Simulation summary

Bi1 La1 Ni1 [No. 216]; HSEsol; calculated direct gap Eg,dir 1.395 eV; harmonic average of the effective mass of holes over crystal directions 0.166 m_e